Calculated properties

gaseous SiF3(OCH2CF3), name: trifluoro(2,2,2-trifluoroethoxy)silane by ωB97X-D3(BJ) -> ZPE 1.597 eV